Compound; Space group; expt.; Method; Remark; Result
Fe3Ni2; P-3m1; Fe0.6Ni0.4 (alloy, Fm-3m): ordered moment 2.44 μB (polycrystal, for Fe, 298 K, disordered, neutron scattering); DFT (LDA); -; "density of states within about 0.2 eV of the Fermi energy 2.422 states/eV per atom; spin polarization near EF -10.61 %; maximum atom-resolved spin moment 2.658 μB"
LuMn₆Se₈; Fm3̄m, #225; -; DFT-r2SCAN; not the ground state; compression modulus 45 GPa
MoSn₂S₄Se₂; C2/m, #12; -; OFR2; -; magnetization M 0.20 μB per atom
Ca₂IrRhZn₄; Amm2, #38; -; vdW-DF3-opt2; -; calculated energy gap 0.00 eV